DFT results

Compound & Symmetry & System & Functional & Remark & C 1s binding energy minus that of carbon substituting for silicon in charge state 0 [eV] \\
\hline
α-quartz SiO2 & P3221 & C on Si's site next to N on O's site, charge -1, atom: C with 1 N at 1.32 Å and 3 O at 1.45 to 1.49 Å, part of the defect & HSE06 ΔSCF on r2SCAN geometries & such values missed their lab check & -3.03 \\